Computed values

| Compound | Space group | Case | Functional | Remark | Result |
|---|---|---|---|---|---|
| Pd2Si | No. 157 | Sc_Pd defect (4-fold site), sublattice concentration 1/18 | HSE06 | - | near-Fermi-level density of states (DOS, window half-width ≈ 0.4 eV) 0.176 states/eV per atom |
| VSn2 | No. 140 | (101)-oriented surface, 4.1 Å thick film | HSE06 | doubtful: it includes the strain energy of another functional's geometry | surface energy σ 0.82 J m-2 |
| Cu2HfSe3 | C2/m | - | PBEsol | - | formation energy per atom -0.73 eV/atom |
| Bi2STeI2 | No. 6 | ultrathin sheet, 1 monolayer | HISS+SOC | doubtful | electron affinity (EA) 5.50 eV |
| Ni6Cu3Sn2Sb | No. 164 | Au_Ni defect (next to 4 Cu, 1 Sb and 3 Sn), sublattice concentration 1/24 | PBEsol | - | near-Fermi-level density of states (DOS, window half-width ≈ 0.4 eV) 0.533 states/eV per atom |
| Pd4CuSn | C2/m | - | r2SCAN | - | a-axis lattice constant 4.644 Å; unit cell dimension b 8.752 Å; c-axis lattice parameter 4.623 Å; calculated density 11.07 g cm⁻³; ⟨dNN⟩ 2.706 Å; lattice angle β of the conventional cell 103.9 ° |
| Sc4ZrAg | No. 123 | (110)-oriented surface, 9.0 Å thick film | PET-OMat-S (machine-learned potential) | - | surface energy σ 0.99 J m-2 |
| CrB-type NiB | - | In_Ni defect, sublattice concentration 1/12 | r2SCAN | - | near-Fermi-level density of states (DOS, window half-width ≈ 0.4 eV) 0.378 states/eV per atom |
| Ti8Si2C3N3 | No. 164 | - | WC | doubtful: it includes the strain energy of another functional's geometry | formation energy per atom -1.31 eV/atom |
| MoRh2Zn | No. 123 | (110)-oriented surface, 3.9 Å thick film | HSEsol | doubtful: it includes the strain energy of another functional's geometry | surface energy σ 2.65 J m-2 |
| Ga4BP5 | No. 160 | (11-20)-oriented surface, 3.7 Å thick film | rMS-RPBEl | - | E_vac − E_VBM 5.57 eV |
| MoCoNi2Si5 | No. 44 | (100)-oriented surface, 7.6 Å thick film | MS1 | - | work function Φ 4.45 eV |